Computed values

HISS predicts that tetragonal KMnSe2 [I-4m2] (remark: doubtful: it relaxed to a cell whose proportions differ from the given one's by over 8%) has a density of states N(E) averaged over approximately EF ± 0.2 eV of 0.232 states/eV per atom, a spin polarization around the Fermi energy of 100 % and a largest local magnetic moment (spin contribution) of 4.489 μB.